Computed values

adlayer of CN on the Al termination of Al$_{3}$Ti(110), 1.4 nm² of surface per periodic cell / optB88-vdW//rev-vdW-DF2 (remark: not checked against measurements) / mean formation energy per adsorbate (0.7 per nm², against CH4(g), NH3(g) and H2(g)) 1.86 eV